Calculations on GeS3 (P21/m) with r²SCAN+rVV10 yield a crystal density of 3.224 g/cc, a nearest-neighbor distance averaged over all atoms of 2.178 angstrom, a cell length a of 5.373 angstrom, a unit-cell edge length b of 3.714 angstrom, a lattice constant c of 9.037 angstrom and a conventional-cell β of 105.4 degrees. Measurements on GeS3 (amorphous) find a density of 2.5 g/cm³.
With DFT (r2SCAN), we obtain for FeRh₃ (P6₃/mmc, #194) (remark: not the ground state) a crystal density of 11.20 g/cc, a nearest-neighbor distance averaged over all atoms of 2.657 angstrom, a cell length a of 5.370 angstrom, a lattice constant c of 4.328 angstrom and a Fe-site bond length averaged over the 12 nearest neighbours of 2.671 angstrom.
Calculations on Mg₃Hg₃Se₂Te₄ (P3m1, #156) with DFT (PBEsol) yield a crystal density of 5.884 g/cc, a nearest-neighbor distance averaged over all atoms of 2.707 angstrom, a cell length a of 4.486 angstrom, a lattice constant c of 21.75 angstrom and a Hg-site bond length averaged over the 4 nearest neighbours of 2.784 angstrom.
Calculations on NbPt₂Al (Fm-3m, #225) with DFT (r2SCAN) yield a crystal density of 13.26 g/cc, a nearest-neighbor distance averaged over all atoms of 2.748 angstrom, a cell length a of 6.345 angstrom and a Pt-site bond length averaged over the 8 nearest neighbours of 2.748 angstrom.
Calculations on Tl₃Bi₃Te₅Se (Cm, #8) with DFT (r2SCAN) yield a crystal density of 7.689 g/cc, a nearest-neighbor distance averaged over all atoms of 3.146 angstrom, a cell length a of 7.700 angstrom, a unit-cell edge length b of 13.33 angstrom, a lattice constant c of 8.630 angstrom and a conventional-cell β of 107.4 degrees.
Calculations on TiFeSn (P6₃/mmc, #194) with DFT (PBEsol) yield a crystal density of 8.168 g/cc, a nearest-neighbor distance averaged over all atoms of 2.592 angstrom, a cell length a of 4.405 angstrom, a lattice constant c of 5.381 angstrom and a Sn-site bond length averaged over the 11 nearest neighbours of 2.752 angstrom.
With DFT (r2SCAN), we obtain for Hg6S5Te (C2) a crystal density of 7.521 g/cc, a nearest-neighbor distance averaged over all atoms of 2.583 angstrom, a cell length a of 13.49 angstrom, a unit-cell edge length b of 6.042 angstrom, a lattice constant c of 8.518 angstrom and a conventional-cell β of 108.4 degrees.
With DFT (r2SCAN), we obtain for Ni₃AgIn₄ (P4/mmm, #123) (P4/mmm atomic arrangement with 50% mixed pairs) a crystal density of 9.472 g/cc and a nearest-neighbor distance averaged over all atoms of 2.739 angstrom.
With r²SCAN+D3(BJ), we obtain for MoW₃Se₇Te (P3m1, #156) a crystal density of 8.719 g/cc, a nearest-neighbor distance averaged over all atoms of 2.545 angstrom, a cell length a of 3.325 angstrom, a lattice constant c of 26.42 angstrom and a Mo-site bond length averaged over the 6 nearest neighbours of 2.607 angstrom.
With DFT (r2SCAN), we obtain for PdIn (C2/m) a crystal density of 9.837 g/cc, a nearest-neighbor distance averaged over all atoms of 2.723 angstrom, a cell length a of 13.15 angstrom, a unit-cell edge length b of 4.425 angstrom, a lattice constant c of 7.586 angstrom and a conventional-cell β of 122.2 degrees.
With DFT (r2SCAN), we obtain for MgScCuZn (P4/nmm, #129) a crystal density of 4.825 g/cc and a nearest-neighbor distance averaged over all atoms of 2.784 angstrom.
Calculations on TiNbRh6Ga4 (Cmmm) with DFT (r2SCAN) yield a crystal density of 10.19 g/cc, a nearest-neighbor distance averaged over all atoms of 2.608 angstrom, a cell length a of 5.826 angstrom, a unit-cell edge length b of 19.93 angstrom, a lattice constant c of 2.911 angstrom and a Ga-site bond length averaged over the 14 nearest neighbours of 2.780 angstrom.
Calculations on SrSbO₃ (C2/m, #12) with DFT (PBEsol) yield a crystal density of 5.993 g/cc, a nearest-neighbor distance averaged over all atoms of 2.134 angstrom, a cell length a of 10.07 angstrom, a unit-cell edge length b of 5.843 angstrom, a lattice constant c of 5.909 angstrom and a conventional-cell β of 124.9 degrees.
Calculations on niobium pentoxide (Pnma, #62) with DFT (r2SCAN) yield a crystal density of 4.483 g/cc, a nearest-neighbor distance averaged over all atoms of 1.863 angstrom, a cell length a of 10.33 angstrom, a unit-cell edge length b of 3.802 angstrom and a lattice constant c of 10.02 angstrom. Measurements on Nb2O5 (phase not stated) find a density of 4.47 g/cm³.
Calculations on Ba₃CoV₂O₉ (P-3m1, #164) with DFT (r2SCAN) yield a crystal density of 6.357 g/cc, a nearest-neighbor distance averaged over all atoms of 2.070 angstrom, a cell length a of 5.604 angstrom, a lattice constant c of 6.885 angstrom and a V-site bond length averaged over the 6 nearest neighbours of 1.924 angstrom.
Calculations on MoPt2Se6 (C2/m) with r²SCAN+rVV10 yield a crystal density of 7.793 g/cc, a nearest-neighbor distance averaged over all atoms of 2.521 angstrom, a cell length a of 11.91 angstrom, a unit-cell edge length b of 3.625 angstrom, a lattice constant c of 10.42 angstrom and a conventional-cell β of 114.6 degrees.
Calculations on TiRuFe2 (P4/mmm) with DFT (PBEsol) (remark: not the ground state) yield a crystal density of 8.646 g/cc, a nearest-neighbor distance averaged over all atoms of 2.511 angstrom, a cell length a of 3.551 angstrom, a lattice constant c of 3.969 angstrom and a Ti-site bond length averaged over the 12 nearest neighbours of 2.612 angstrom.
With DFT (r2SCAN), we obtain for tetragonal diiron boride (I4/mcm, #140) a crystal density of 7.413 g/cc, a nearest-neighbor distance averaged over all atoms of 2.154 angstrom, a cell length a of 5.090 angstrom, a lattice constant c of 4.236 angstrom and a Fe-site bond length averaged over the 15 nearest neighbours of 2.503 angstrom. When it is measured, the density is 7.43 g/cm³ and a = 5.109 Å (tetragonal).
With DFT (r2SCAN), we obtain for ZnPt₄Ni₂Pd₂ (Imm2, #44) a crystal density of 15.40 g/cc, a nearest-neighbor distance averaged over all atoms of 2.632 angstrom, a cell length a of 3.857 angstrom, a unit-cell edge length b of 8.144 angstrom, a lattice constant c of 8.071 angstrom and a Zn-site bond length averaged over the 12 nearest neighbours of 2.683 angstrom.
With DFT (PBEsol), we obtain for HfIn₂F₈ (C2/m, #12) a crystal density of 4.811 g/cc, a cell length a of 9.052 angstrom, a unit-cell edge length b of 7.430 angstrom, a lattice constant c of 5.749 angstrom and an In-site bond length averaged over the 5 nearest neighbours of 2.202 angstrom.
Calculations on Au₂ZnSnS₄ (I-42m, #121) with DFT (r2SCAN) yield a crystal density of 6.499 g/cc, a nearest-neighbor distance averaged over all atoms of 2.404 angstrom, a cell length a of 5.536 angstrom and an Au-site bond length averaged over the 4 nearest neighbours of 2.498 angstrom.
Calculations on Ta₅VCoSb (Pmm2, #25) with DFT (r2SCAN) yield a crystal density of 13.96 g/cc, a nearest-neighbor distance averaged over all atoms of 2.585 angstrom, a cell length a of 5.122 angstrom, a unit-cell edge length b of 5.182 angstrom, a lattice constant c of 5.094 angstrom and a Co-site bond length averaged over the 12 nearest neighbours of 2.856 angstrom.
Calculations on Mn₂HfMoO₈ (Cmmm, #65) with DFT (PBEsol) yield a crystal density of 6.812 g/cc, a nearest-neighbor distance averaged over all atoms of 1.928 angstrom, a cell length a of 6.468 angstrom, a unit-cell edge length b of 6.519 angstrom, a lattice constant c of 5.924 angstrom and a Mo-site bond length averaged over the 6 nearest neighbours of 1.959 angstrom.
With DFT (r2SCAN), we obtain for InGaB₄ (Immm, #71) a crystal density of 5.929 g/cc, a nearest-neighbor distance averaged over all atoms of 2.062 angstrom, a cell length a of 3.109 angstrom, a unit-cell edge length b of 5.387 angstrom, a lattice constant c of 7.619 angstrom and an In-site bond length averaged over the 12 nearest neighbours of 2.622 angstrom.
With DFT (PBEsol), we obtain for CoNi₅ (Cmmm, #65) a crystal density of 9.403 g/cc, a nearest-neighbor distance averaged over all atoms of 2.437 angstrom, a cell length a of 3.459 angstrom, a unit-cell edge length b of 10.39 angstrom, a lattice constant c of 3.464 angstrom and a Ni-site bond length averaged over the 12 nearest neighbours of 2.449 angstrom.
With DFT (PBEsol), we obtain for Sr₂PdPt₅Al₄ (Cmmm, #65) a crystal density of 10.50 g/cc, a nearest-neighbor distance averaged over all atoms of 2.662 angstrom, a cell length a of 5.641 angstrom, a unit-cell edge length b of 9.792 angstrom, a lattice constant c of 7.816 angstrom and a Sr-site bond length averaged over the 20 nearest neighbours of 3.429 angstrom.
Calculations on Ni₉ZnIn₂ (P4/mmm, #123) with DFT (PBEsol) yield a crystal density of 9.513 g/cc, a nearest-neighbor distance averaged over all atoms of 2.524 angstrom, a cell length a of 3.647 angstrom, a lattice constant c of 10.80 angstrom and an In-site bond length averaged over the 12 nearest neighbours of 2.601 angstrom.
With DFT (r2SCAN), we obtain for Sc₆PSb₅ (C2/m, #12) a crystal density of 5.170 g/cc, a nearest-neighbor distance averaged over all atoms of 2.813 angstrom, a cell length a of 7.111 angstrom, a unit-cell edge length b of 12.29 angstrom, a lattice constant c of 7.094 angstrom and a conventional-cell β of 109.6 degrees.
With DFT (r2SCAN), we obtain for InCuSSe (C2/m) a crystal density of 5.517 g/cc, a nearest-neighbor distance averaged over all atoms of 2.379 angstrom, a cell length a of 12.67 angstrom, a unit-cell edge length b of 3.947 angstrom, a lattice constant c of 7.052 angstrom and a conventional-cell β of 99.04 degrees.
Calculations on Ba₂Sb₂O₇ (C2/m, #12) with DFT (r2SCAN) yield a crystal density of 4.763 g/cc, a nearest-neighbor distance averaged over all atoms of 2.019 angstrom, a cell length a of 6.866 angstrom, a unit-cell edge length b of 11.42 angstrom, a lattice constant c of 5.777 angstrom and a conventional-cell β of 104.1 degrees.
Calculations on Na₂La₂NCl₅ (I4/mmm, #139) with r²SCAN+D3(BJ) yield a crystal density of 3.151 g/cc, a nearest-neighbor distance averaged over all atoms of 2.741 angstrom, a cell length a of 5.503 angstrom, a lattice constant c of 17.93 angstrom and a N-site bond length averaged over the 6 nearest neighbours of 2.789 angstrom.
Calculations on MnCo₄Al₅ (P4/mmm, #123) with DFT (PBEsol) yield a crystal density of 6.150 g/cc, a nearest-neighbor distance averaged over all atoms of 2.453 angstrom, a cell length a of 2.820 angstrom, a lattice constant c of 14.45 angstrom and a mean first-shell distance ⟨R⟩ for the Al site of 2.534 angstrom.